Formula  Space group  Case  observed  Functional  Remark  Computed energy gap [eV]
L12 Cu3Pt  -  ε_biax = -2% in the (110) plane  unstrained Cu3Pt (ordered L1_2, Pm-3m): band gap = 0 eV (metallic, no gap)  DFT-r2SCAN  -  0.00
In2CaSiO6  Cc  at a pressure of 2 GPa  -  DFT-PBEsol  -  2.25
Al4Ga2LuP7  Imm2  at a pressure of 2 GPa  -  MN15  -  3.12
Mo2S3 (dimolybdenum trisulfide)  P2_1/m  ε_biax = +1.5% in the (001) plane  -  DFT-PBEsol  -  0.00
Y2AuPd3  P4mm  +1.5% uniaxial strain along [100]  -  HISS  -  0.00
CuTiHf  Cmmm  -  -  DFT-r2SCAN  -  0.00
InLi6Ba2  P-3m1  uniaxial strain ∥ [0001]: +3%  -  DFT-r2SCAN  -  0.00
Ti2CoAl4  Cm  -  -  DFT-PBEsol  -  0.00
CIN  R3m  -  -  HISS+SOC  -  6.01
tetrataenite (FeNi)  -  +2.25% uniaxial deformation along [110], cell otherwise fixed  -  DFT-PBEsol  -  0.00
ZnGeO3 (zinc metagermanate)  Cmcm  -  -  N12-SX  doubtful  3.77
C8H26Al2N4  P-1  -  -  mBEEF  -  4.56
LiNbO2  P63/mmc  -1.2% uniaxial strain along [11-20]  -  TASK  -  1.91
K4Na2SbBi  P-6m2  -  -  DFT-PBEsol  -  0.20
InZnCe  P6_3/mmc  ε_biax = +1.5% in the (11-20) plane  -  DFT-PBEsol  -  0.00
Sn3Hg3Se5Te  P4mm  -  -  DFT-HSE06  -  0.00
Zn4SbP3Cl4  Cm  -  -  HSE06+D3(BJ)  -  1.45
C2HgN2  I-42d  at a pressure of 6 GPa  -  optB86b-vdW  -  4.18
Zr3O  R-3c  uniaxial strain ∥ [11-20]: +2.25%  -  DFT-r2SCAN  -  0.00
AlMnNb6  Pm-3  -  -  HISS  -  0.00
Ir3Si4  R-3m  -  -  DFT-HSE06  -  0.00
AlIn3P3As  P3m1  -  -  M05-2X  -  3.43
CuCa4O5  I4/m  -  -  DFT-HSE06  -  2.34
NbW5Ta6  Immm  -  -  DFT-HSE06  -  0.00